Meep, on PBEsol predicts that rock-salt YAs (space group Fm-3m) (gap: HSE06, wavelength: 193, period: 100, width: 30, height: 150) has a WGP extinction ratio at 193 nm of 20.7 dB and a WGP transmission T (λ = 193 nm) of 30 %.

Meep, on r2SCAN+rVV10 predicts that Zr5Se8 (space group Cm) has a WGP extinction ratio at 193 nm of 23.5 dB and a WGP transmission T (λ = 193 nm) of 29 %.

Meep, on r2SCAN predicts that Ca2ZnGa7 (space group P-4m2) has a WGP extinction ratio at 193 nm of 8.7 dB and a WGP transmission T (λ = 193 nm) of 28 %.

Meep, on r2SCAN with the gap of G0W0@r2SCAN predicts that Ruddlesden-Popper Ca3Ti2O7 (gap: G0W0, wavelength: 193, period: 100, width: 30, height: 150) has a WGP extinction ratio at 193 nm of 37.5 dB and a WGP transmission T (λ = 193 nm) of 25 %.

Meep, on r2SCAN+rVV10 gives HgIn2Te2 (space group P2_1/m) a WGP extinction ratio at 193 nm of 10.0 dB and a WGP transmission T (λ = 193 nm) of 24 %.